formula  system  functional  remark  shift of the onset of the O K-edge absorption (relative to the same atom without the defect) [eV]  shift of the centroid of the O K-edge absorption (relative to the same atom without the defect) [eV]
amorphous InGaZnO4 of low density (4.75 g/cm³)  O atom (neighbours Ga at 1.84 Å (which has 3 O), In at 2.12 Å (5 O), In at 2.13 Å (6 O); 2.94 Å from the defect) at an O vacancy (charge 0; the missing O was bonded to 2 Ga and 1 Zn; nearest metals Zn at 1.3 Å, Ga at 1.6 Å, Ga at 1.7 Å, Ga at 3.5 Å and In at 3.8 Å)  r2SCAN with a full core hole  such values missed their lab check; a learned potential made the glass  -0.38  0.16